Simulation summary

Q: What does r2SCAN give for a Zn atom (bonded to 4 O; 3.54 Å from the defect) at interstitial H (charge -1; as H on metal; nearest metals Ga at 1.6 Å, Ga at 2.0 Å, In at 2.6 Å, Zn at 3.5 Å and Zn at 3.5 Å) in a-InGaZnO4 (cooling rate 270 K/ps) (remark: not checked against measurements; a learned potential made the glass; usually not the lowest form at this charge; without the cell's charged background, about 0.2 eV higher per unit of positive charge; with the core hole its sign may differ)?
A: The Zn 1s BE shift (initial state only) vs. mean Zn BE of the defect-free film is -0.29 eV and the defect-induced initial-state shift in the Zn 1s binding energy of the same atom is -0.46 eV.